S-MgCuAl2(010) surface, film thickness 4.6 Å | PBE+D3 (remark: doubtful) | near-Fermi-level density of states (DOS, window half-width ≈ 0.2 eV) 0.449 states/eV per atom
NbReSi4 (C2/m) | GGA-PBE | near-Fermi-level density of states (DOS, window half-width ≈ 0.2 eV) 0.192 states/eV per atom
NiSi (Pmmn), (001) surface, 18.7 Å film | GGA-PBE | near-Fermi-level density of states (DOS, window half-width ≈ 0.2 eV) 0.351 states/eV per atom
orthorhombic PdSi(010) surface, film thickness 3.5 Å | r²SCAN | near-Fermi-level density of states (DOS, window half-width ≈ 0.2 eV) 0.469 states/eV per atom
ordered Hf0.75Zr0.25N(100) surface (Imm2), film thickness 6.2 Å | r²SCAN | near-Fermi-level density of states (DOS, window half-width ≈ 0.2 eV) 0.530 states/eV per atom
ZrCuSiP(100) surface (P4/nmm), film thickness 3.6 Å | WC | near-Fermi-level density of states (DOS, window half-width ≈ 0.2 eV) 0.402 states/eV per atom
TiNiSi2(100) surface (Pmn21), film thickness 3.8 Å | r2SCAN+rVV10 | near-Fermi-level density of states (DOS, window half-width ≈ 0.2 eV) 0.522 states/eV per atom
orthorhombic PtSi(001) surface, film thickness 14.8 Å | GGA-PBEsol | near-Fermi-level density of states (DOS, window half-width ≈ 0.2 eV) 0.352 states/eV per atom